At the hybrid DFT (HSE06) level, the TiSnAg₂S₄ (010) surface (space group Pmn2₁) (13.1 Å slab) shows a mean distance to the closest neighbouring atom of 2.373 Å, an extent of the slab's atomic coordinates along the surface normal of 11.10 Å and a shortest interatomic distance d_min of 2.220 Å.
According to DFT (PBEsol), a (11-20) film of BaTiF6 (about 7 Å thick, with Br for the outermost F) has a mean distance to the closest neighbouring atom of 2.122 Å, a separation of the outermost nuclei along the surface normal of 7.910 Å and a distance from a substituted site to the nearest host atom in the film of 2.440 Å.
At the DFT (r2SCAN) level, the ordered NbW₀.₅Mo₀.₅ (110) surface (space group F4̄3m) (4.5 Å slab) shows a mean distance to the closest neighbouring atom of 2.602 Å, an extent of the slab's atomic coordinates along the surface normal of 2.424 Å and a shortest interatomic distance d_min of 2.547 Å.
At the DFT (r2SCAN) level, the vanadium dioxide (100) surface (space group I4/m) (5.0 Å slab) shows a mean distance to the closest neighbouring atom of 1.819 Å, an extent of the slab's atomic coordinates along the surface normal of 4.195 Å and a shortest interatomic distance d_min of 1.778 Å.